Calculated properties

When BaCaZr2O6 (No. 25) is calculated with PBE (remark: doubtful), the hole conductivity effective mass (directional harmonic mean) is 1.882 mₑ.
We ran PBEsol on Nb2Ru3Co3 (P-4m2) (+0.5% uniaxial strain along [100]) and found that its c-axis lattice parameter is 7.396 Å, its crystal density is 10.65 g cm⁻³, its mean distance to the closest neighbouring atom is 2.609 Å, its d_min(Nb–first shell) is 2.594 Å, its maximum first-shell Nb–neighbour separation r_max is 2.671 Å and its average Poisson strain is -0.188 %.
When Mg2ZnO3 (No. 164) (-2.4% biaxial strain parallel to (0001)) is calculated with PBEsol, the ε_s is 12.4.
We ran PBE on Mg2AuAg (No. 225) (-1.5% biaxial strain parallel to (111)) (remark: doubtful) and found that its strain energy is 4.038 meV/atom.